Task: estimate the LAK on r2SCAN geometries result for an O atom (bonded to 1 Ga and 2 Zn; 3.79 Å from the defect) at interstitial H (charge +1; as a hydroxyl; nearest metals Ga at 2.4 Å, Zn at 2.5 Å, Zn at 2.7 Å, Zn at 2.7 Å and Zn at 3.2 Å) in amorphous InGaZnO4 of low density (4.75 g/cm³) (remark: such values missed their lab check; a learned potential made the glass).
Answer: quadrupole coupling C_Q of ¹⁷O 5.10 MHz